Computed values

crystal  space group  system  theory  remark  result
oxygen vacancy close to the interface between amorphous SiO2 and (-201) β-Ga2O3  -  5.7 Å into the amorphous SiO2 from interface 1, at a site bonded to 2 Si  r²SCAN  one site in one model; not converged with the cell's size; the same calculation in HSE06 missed its lab check  effective correlation energy U (charge +1) -1.62 eV
wurtzite GaN  P63mc  In on Ga's site next to Zn on Ga's site, charge -1, atom: Zn with 4 N at 2.00 to 2.02 Å, part of the defect  r²SCAN  -  Bader charge of Zn (ground state) 1.10 e